Calculated properties

| Formula | Symmetry | Case | Functional | Remark | Migration volume ΔVm along [001] [Å³] | Attempt frequency ν* along the c axis (Vineyard) [THz] | Magnitude of the imaginary frequency at the saddle point along c [THz] |
|---|---|---|---|---|---|---|---|
| WSi₂ | I4/mmm | Si interstitial | r2SCAN | not checked against measurements | 7.3 | 1.3 | 3.4 |